We ran derived from HSE06, and from the Bethe-Salpeter equation (on r²SCAN's bands, from G0W0's gap), with any spin-orbit correction on monoclinic CaMgO₄ (#14) (gap: G0W0) and found that its lowest bright exciton energy (incl. any SOC shift) is 6.26 eV.